compound	space group	system	method	remark	result
Y6PtZn5(0 1 0) surface	Cmmm	slab thickness = 14.9 Å	r²SCAN+SOC	doubtful: it includes the strain energy of another functional's geometry	γ_surf 1.17 J/m2
Hf2ZrS4Te2	C2/m	nanosheet, 2-layer-thick film	rev-vdW-DF2	doubtful: the gap is so narrow that the bands may be crossed or inverted	computed bandgap energy 0.04 eV
MgScCrS4	Imma	Zr dopant on a Sc site (Zr_Sc), 1 of 4 replaced	PET-OMat-S (machine-learned potential)	-	substitutional energy 0.71 eV
PtAg	-	(110)-cut slab, film thickness ~8 Å, {100}-oriented with respect to the parent cubic axes, Cd in place of the outermost Ag	HSE	doubtful	vacuum work function 4.60 eV
CaMg8Al4	C2/m	neutral antisite Mg on the Al sublattice (Mg_Al), periodic cell with 26 atoms	r²SCAN	-	electronic density of states near the Fermi level (within about 0.4 eV) 0.369 states/eV per atom
Cs2KRbTe4Se2	Cm	-	PET-OMAD-S (machine-learned potential)	doubtful: it relaxed to a cell whose proportions differ from the given one's by over 8%	VRH shear modulus G 6.84 GPa; Young's modulus E in the Hill approximation 17.82 GPa; highest Gamma-point phonon wavenumber of the calculated cell 184.5 1/cm; formation energy referenced to the Cm phases of Cs2KRbTe6 and Cs2KRbSe6 47.31 meV per atom; VRH Poisson's ratio 0.302; polycrystalline longitudinal elastic wave velocity vl 2.291 km/s
Ru2Al3	I4/mmm	-	optB88-vdW	-	electronic density of states near the Fermi level (within about 0.2 eV) 0.259 states/eV per atom
HP2-silicon disulfide	P21/c	Rh dopant on a Si site (Rh_Si) (site 3 of 3), 1 of 12 replaced	DD-RSH-CAM	-	computed widest gap in the density of states around EF 2.480 eV; computed HOMO-LUMO gap 2.480 eV; net spin magnetization integrated over the cell 1 μ_B; largest local magnetic moment (spin contribution) 0.638 μ_B